When MnAg$_{2}$ [C2/m, #12] is calculated with r2SCAN, the density of states within about 0.2 eV of the Fermi level is 0.414 states/eV per atom and the largest spin moment on one atom is 4.241 μB.

When Nb$_{7}$Si [I4/mmm, #139] is calculated with MACE-MPA-0 (machine-learned potential), the bulk modulus is 192 GPa.

When melilite-type Sr$_{2}$MnGe$_{2}$OS$_{6}$ (no spin) is calculated with LDA+U (remark: doubtful: it includes the strain energy of another functional's geometry), the energy relative to the ferromagnetic start is 3536 meV per Mn atom.

We ran MACE-MPA-0+D3(BJ) (machine-learned potential) on KScC2O6 [R-3] and found that its energy of formation is -2.32 eV per atom.

We ran PBEsol+DMFT on V$_{4}$AgAuS$_{8}$ [Cm, #8] and found that its calculated band gap is 0.00 eV.

When Ag$_{2}$PbSiO$_{4}$ [I$\bar{4}$, #82] (at 12 GPa) is calculated with HSE06, the calculated smallest direct gap is 2.528 eV.

We ran r²SCAN-L on Co$_{2}$Pt$_{5}$Ni$_{3}$ [C2/m, #12] (+1.6% biaxial strain in the (001) plane) and found that its net moment is 0.80 μB per atom.

When AgLi$_{2}$InF$_{6}$ [R3, #146] is calculated with r2SCAN, the mean electron mass is 0.56 electron masses.

We ran r2SCAN on MgNbOsAl [F$\bar{4}$3m, #216] and found that its volume is 15.5 Å³ per atom.

When Ti$_{6}$CrSb$_{2}$ [Amm2, #38] is calculated with TM, the density of states within about 0.2 eV of the Fermi level is 1.068 states/eV per atom.

When Cd3ZnS3Se [R3m] (on the lattice of Pb3ZnS3Se) is calculated with HSE06, the calculated smallest direct gap is 1.059 eV.

When Ti$_{8}$Ge [I4/mmm, #139] (+2% uniaxial strain along [110]) is calculated with WC, the density of states within about 0.2 eV of the Fermi level is 1.277 states/eV per atom.

We ran PET-OMAD-S+D3(BJ) (machine-learned potential) on GaAl$_{5}$P$_{4}$Sb$_{2}$ [Cm, #8] and found that its bulk modulus is 73 GPa.

We ran BEEF-vdW on Au4Pb [I4/m] and found that its density of states within about 0.2 eV of the Fermi level is 0.327 states/eV per atom.

When MgCuZn$_{2}$O$_{4}$ [I$\bar{4}$2m, #121] (at 6 GPa) is calculated with r2SCAN, the volume is 11.3 Å³ per atom.

When Fe$_{13}$Ga$_{3}$ [Amm2, #38] is calculated with r2SCAN, the volume is 12.1 Å³ per atom.

We ran HSE06 on MgCdZn$_{4}$O$_{6}$ [P3, #143] and found that its lattice constant a is 5.754 Å, its lattice constant c is 5.291 Å, its density is 5.411 g/cm³, its mean distance to the nearest neighbour is 1.989 Å, its shortest distance from O to its first shell of neighbours is 1.943 Å and its longest distance from O to its first shell of neighbours is 2.240 Å.

When Al$_{4}$SnGeTe$_{2}$ [I$\bar{4}$, #82] (-1.2% uniaxial strain along [110]) is calculated with HSE06, the calculated band gap is 1.47 eV.

We ran GFN1-xTB (tight binding) on W$_{2}$Mo$_{2}$SSe$_{7}$ [P3m1, #156] (+0.5% biaxial strain in the (0001) plane) (remark: doubtful: it relaxed to a cell whose proportions differ from the given one's by over 8%) and found that its hole mass (harmonic mean over directions) is 0.866 m_e, its energy relative to the unstrained cell is 0.523 meV/atom and its mean in-plane stress, positive in tension is 0.875 GPa.

We ran GLLB-SC on Ag$_{2}$VPO$_{6}$ [C2/m, #12] and found that its calculated smallest direct gap is 3.440 eV.

When La2Cu2AlGa5 [Amm2] (-1.2% uniaxial strain along [001]) is calculated with HSE06, the volume is 19.3 Å³ per atom.

When Hf$_{2}$NbS$_{3}$Te$_{3}$ [P3m1, #156] (-3% biaxial strain in the (0001) plane) is calculated with EV93, the density of states within about 0.2 eV of the Fermi level is 0.503 states/eV per atom.

When Mn2AlZn [P4/mmm] is calculated with HISS (remark: doubtful), the bulk modulus is 78 GPa.

When Ga$_{5}$AlP$_{4}$Sb$_{2}$ [P3m1, #156] is calculated with HSE06 (remark: doubtful: it includes the strain energy of another functional's geometry), the energy of formation is -0.36 eV per atom.